r2SCAN-D4//ωB97X-D3(BJ) run on gaseous Mo(OAc)2, name: bis(acetato)molybdenum (remark: not checked against measurements; a ground state's spin is unsure) finished: adiabatic electron affinity = 0.34 eV, anion VDE = 2.47 eV
HSE run on cubic ZnSe, P substitutional on Zn finished: zero-phonon line (ZPL) for hole capture at q = 0 = 1.54 eV, reorganisation energy λ for hole capture by a centre of charge 0 = 0.90 eV, mean phonon energy Eph for capture of a hole by the 0 charge state = 12 meV, S (Huang–Rhys, lower bound) for h⁺ capture at q = 0 = 74.5, classical hole capture barrier from the configuration coordinate diagram (initial charge 0) = 0.11 eV, peak emission energy Eem for hole capture at charge 0 (if radiative) = 0.64 eV
r2SCAN+rVV10 on rescaled r2SCAN geometries run on CoAl (space group Pm-3m, cubic), interstitial C atom, energetically preferred site, C with 2 Co and 4 Al neighbors, CH4 as the C source, H2 released (remark: not checked against measurements; run without spin, though r2SCAN would give the crystal moments) finished: dissolution energy neglecting zero-point vibrations = 5.03 eV, ΔE_sol (with r2SCAN ZPE correction) = 4.49 eV
r2SCAN+rVV10 run on a shorted capacitor of wurtzite GaN (0001) between N-ended TaN(111) electrodes, 8 cation planes thick, rock-salt TaN strained to fit the film, abrupt single-domain model, planes counted from the interface that the polarization points away from (remark: not checked against measurements; an electrode reconstructed) finished: out-of-plane polar shift between the cation and anion sublattices at cation layer 7 = 0.63 Å, out-of-plane polar shift between the cation and anion sublattices at cation layer 8 = 0.62 Å
LDA on r2SCAN+rVV10 geometries run on isolated slab of 12 cation layers cleaved from bulk α-Al2O3 (corundum, R-3c) along the (10-10) plane, orientation given for a 4.8 × 4.8 × 13.0 Å bulk cell, each surface carrying 6 adsorbed H2O per 62 Å² (remark: not checked against measurements) finished: energy above the bulk α polymorph (corundum, R-3c) plus free H2O at 0 K = -131.2 meV per cation
a collision-limit estimate on r2SCAN-D4//PBE0-D3(BJ) run on gas-phase reaction SnCl2(NMe3) → SnCl2 + NMe3 (remark: not checked against measurements) finished: log10(k∞,max/s⁻¹) at 200 °C = 6.2, log10(k∞,max/s⁻¹) at 300 °C = 8.3, log10(k∞,max/s⁻¹) at 400 °C = 9.7
ωB97M-V//PBE0-D3(BJ) run on gaseous HfMe3 finished: ground-state multiplicity = 2
r2SCAN with HSE06 band edges run on zinc-blende GaAs (space group F-43m, cubic), interstitial O atom (remark: a lower state may be missing; a further charge may be stable; a charge may not be stable) finished: max. stable charge state q = 0.00 e, lowest stable net charge = -2 e
harmonic transition-state theory on RPBE//rev-vdW-DF2 run on Ru–ring bond cleavage in Ru(cyclo[CCHCHCHCH])(C2H5)(CO)2* on Ru(10-15) to give adsorbed Ru(C2H5)(CO)2 and adsorbed cyclo[CCHCHCHCH] finished: log10 of the forward rate coefficient in s⁻¹ at 200 °C = 12.8, log10 of the forward rate coefficient in s⁻¹ at 300 °C = 12.9, log10 of the forward rate coefficient in s⁻¹ at 400 °C = 13.1, log10 of the site-normalized backward rate constant in s⁻¹ at unit coverages, 300 °C = 3.6
r2SCAN ΔSCF on r2SCAN+rVV10 geometries run on clean Cu(111), O atom (bonded to H and O, and to Cu of the surface) of intact adsorbed H2O2, surface concentration Γ = 1.14 nm⁻² (remark: at best metastable, as a reacted form is lower) finished: O 1s core-level binding energy relative to EF (calibrated against one experimental peak) = 533.07 eV
PBE0-D3(BJ)//ωB97X-D3(BJ) run on gaseous GeF2I2, name: difluorodiiodogermane (remark: not checked against measurements) finished: IP_ad = 9.91 eV, adiabatic electron affinity = 2.44 eV
PBE0-D3(BJ) run on gas-phase reaction SiH2Cl2 + H2O → SiHCl2(OH) + H2 finished: size of the imaginary frequency along the reaction coordinate at the transition state = 1313 cm⁻¹, breaking O-H bond length in the transition state = 1.125 Å, breaking Si-H bond length in the transition state = 1.700 Å, forming H-H bond length in the transition state = 1.149 Å, internuclear distance of the partially formed Si-O bond in the activated complex = 1.808 Å
HSE06 on r2SCAN+rVV10 geometries run on Zn/Ta co-substituted AlN in the layered hexagonal phase, kept flat, with cation-site fractions of 25% and 12.5%, respectively, zero external stress, random alloy modelled by one Al30Zn12Ta6N48 SQS (remark: not checked against measurements) finished: energy relative to the wurtzite phase = 159.6 meV per formula unit
r2SCAN+rVV10 run on vacancy of B beside an adatom of H in free-standing monolayer h-BN (remark: a lower bound, as the guest's own compounds aren't counted; not checked against measurements) finished: neutral-state formation energy, B-rich, relative to H2 gas for H = 7.30 eV, neutral-state formation energy, N-rich, relative to H2 gas for H = 4.62 eV
ωB97X-D3(BJ) run on gaseous RhI(CO)3⁻, doublet, anion of: tricarbonyliodorhodium finished: largest C–Rh–I bond angle = 146 deg
RPBE run on AlN (space group P6_3mc, hexagonal), ordered alloy with Y substituting for 1 of 2 Al atoms, wurtzite phase, neutral AlYN2 cell with P3m1 symmetry, Y ordered in complete (0001) layers, under uniaxial tensile stress along [0001] (remark: not checked against measurements; earlier instabilities weren't tested) finished: theoretical tensile strength, taken at the first true-stress peak = 21.7 GPa, engineering strain corresponding to the ideal tensile strength = 17.5 %, change in ideal tensile strength relative to the pure host = -38.9 %
r2SCAN + one-dimensional multiphonon theory with HSE06 coupling run on alpha-quartz SiO2, interstitial C atom, total spin moment of 1 μB in the +1 charge state and 0 μB in the 0 charge state (remark: one charge is never the lowest (negative U); the same atoms are lower as another defect; such values missed their lab check badly, and real capture can be far faster) finished: σp (direct multiphonon, 300 K, q = 0) = 1.8e-17 cm²
PBE0-D3(BJ)/SMD//B3LYP-D4 with 12 explicit outer waters run on the aqueous equilibrium [TaO(OH)3(H2O)2] + C3H7NO3 ⇌ [Ta(C3H6NO3)(OH)4] + 2 H2O, ligand, in any protonation state: L-serinate (remark: not checked against measurements, and ωB97M-V/SMD's mean absolute error on binding constants is 1.8 log units) finished: log K at 25 °C = 2.0
ωB97M-V//ωB97X-D3(BJ) run on gas-phase OsF2 fragmenting into OsF and atomic fluorine (remark: not checked against measurements; includes a large, rough spin-orbit shift) finished: BDE at 0 K = 5.16 eV
DFT-LDA run on t-phase Hf0.5Zr0.5O2 (P42/nmc) with 12.5% Ga (cation-site basis) and 3.12% compensating O vacancies (O-site basis), Hf14Zr14Ga4O62 SQS supercell, one configuration, matched to the polar phase's (001) plane at 0% biaxial strain, own lowest-energy orientation (remark: the same calculation in r2SCAN+rVV10 missed its lab check; the tetragonal cell is distorted, and is tetragonal only on average) finished: mean static dielectric constant at fixed strain = 34.2, clamped static out-of-plane κ for a fourfold axis lying in the film plane = 30.5, lowest principal low-frequency permittivity at constant strain, electronic plus ionic = 21.1, intermediate principal static κ at fixed strain = 28.4, largest principal static εr at constant strain = 53.2
PBE0-D3(BJ)//ωB97X-D3(BJ) run on gas-phase reaction WF6 + SiCl(OSiH3)3 → WClF5 + SiF(OSiH3)3, second reactant: a molecular model of a chloride; surface modeled: silica (remark: not checked against measurements) finished: 298 K activation enthalpy for the singlet channel measured from the separated-reactant asymptote = 121.4 kJ mol⁻¹
HSE06-D3(BJ)//r2SCAN+rVV10 with a ωB97M-V cluster correction run on hydrogen-passivated Si(100)-2×1 surface with one hydrogen atom on each dimer atom, etch step (*Si)2(*SiH)Si(CH3) + HF(g) → (*Si)2SiF(CH3) + *SiH2 (HF breaking the Si-Si dimer bond), simulation cell of 1.18 nm² (remark: not checked against measurements) finished: E_ads of the reactant (negative if bound) = -0.15 eV, product energy relative to the separated reactants = -1.27 eV
r2SCAN+rVV10//rev-vdW-DF2 run on NH3* dissociation to NH2* + H* on the HfN(100) surface exposing both Hf and N (remark: not checked against measurements; the program warned about an electronic state) finished: reaction energy E_rxn, non-interacting separate adsorbates = -0.74 eV
optB88-vdW//rev-vdW-DF2 run on CHCHC(O)CHCHCCH(a) → CHCHC(O)CHCHC(a) + CH(a) on the molybdenum (110) surface (remark: the same calculation in rev-vdW-DF2 missed its lab check) finished: barrier height from the adsorbed reactant to the transition state = 0.70 eV
r2SCAN+rVV10 run on amorphous HfO2 with 6.7 OH/nm², inhibitor layer of chlorotrimethylsilane (bound by SiMe3Cl + H* → SiC3H9* + HCl), inhibitor coverage 0.8 nm⁻² (molecules), 1.19 nm² cell (remark: one patch of a glass that a learned potential made) finished: average Si-O bond length to the surface = 1.67 Å, average Bader charge on each molecule's largest adsorbed fragment = 0.84 e, inhibitor-induced change in the dipole moment of the cell, relative to the uninhibited surface, positive if its positive end points away from the surface = 0.06 e Å
B2GP-PLYP-D3(BJ)//ωB97X-D3(BJ) run on ReO2⁻ formation through loss of neutral NH2 in DEA to gaseous ReO2(NH2) (remark: not checked against measurements) finished: thermochemical threshold at 0 K = 2.38 eV
HSE06 on r2SCAN geometries run on amorphous Ga-Zn-O with Ga:Zn = 1:1, Zn atom (bonded to 5 O; 2.83 Å from the defect) at interstitial H (charge -1; as H on metal; nearest metals Zn at 1.7 Å, Zn at 1.9 Å, Zn at 2.3 Å, Zn at 2.8 Å and Zn at 3.0 Å) (remark: such values missed their lab check; a learned potential made the glass; usually not the lowest form at this charge; includes a lasting rearrangement of the glass) finished: ⁶⁷Zn quadrupole coupling constant (C_Q) = 13.6 MHz
DFT-LDA run on tetragonal (P42/nmc) Hf0.5Zr0.5O2 with Y on 6.25% of the cation sites and compensating vacancies on 1.56% of the O sites, clamped to the polar phase's (001) plane at 0% biaxial strain, in its own lowest orientation, one quasi-random Hf15Zr15Y2O63 cell (remark: not checked against measurements; the tetragonal cell is distorted, and is tetragonal only on average) finished: shortest edge length of the pseudo-cubic unit cell = 5.012 Å, intermediate-length cell edge in the pseudocubic setting = 5.043 Å, longest pseudocubic lattice parameter = 5.207 Å
rev-vdW-DF2 on r2SCAN+rVV10 geometries run on single Au atom on free-standing monolayer 1H-MoSe2 with a V_MoSe3 vacancy complex (one Mo and three neighbouring Se, cut from the upper face) (remark: not checked against measurements; a trap on the path costs more to leave; from below, a trap on the path costs more to leave; leaving the opening costs more) finished: permeation barrier through the sheet from the upper side, relative to the adsorption site where the atom lands = 0.23 eV, out-of-plane diffusion barrier across the sheet from the bottom side, from the landing site = 0.09 eV
LAK on r2SCAN geometries run on SnO2 (P42/mnm) with Sb on 2.08% of the Sn sites (5.7×10²⁰ cm⁻³), periodic array of neutral dopants, at the undoped r2SCAN lattice, no spin-orbit coupling (remark: the same calculation in HSE06 missed its lab check) finished: rigid-band blue shift of the absorption edge of the undoped host at the same electron density = 0.990 eV, m*_opt (undoped host, rigid bands, same electron concentration) = 0.350 m₀, unscreened Drude plasma frequency of the pure host with equivalent rigid-band electron doping = 1.50 eV
RPBE run on Sc on the Al site at the coincidence interface between Al3Sc(111) and O-terminated α-quartz SiO2(0001), antisite areal density 1/0.87 nm⁻², 3:4 coincidence-site supercell, twisted by 30°, with 1.7% and 1.7% strain on SiO2 (remark: not checked against measurements; an idealized interface, with no sites tried inside the SiO2; the partner has distorted; a lower structure may exist) finished: E_seg at the most stable segregation site, relative to a substitutional site in bulk Al3Sc (negative if bound) = -1.68 eV
PBEsol on HSE06 geometries run on bixbyite In2O3 (space group Ia-3), Li on In's site, charge -1, spin 1/2, on the In site with 6 O at a mean 2.19 Å, about C1 symmetry, nucleus: In with 6 O at 2.09 to 2.28 Å, 2.28 Å from the atom with the most spin (remark: this charge is never the stable one) finished: e²Qq/h of ¹¹⁵In = 160 MHz, ∫(ρ↑ − ρ↓) dV over the atom's Voronoi cell = -0.005 electrons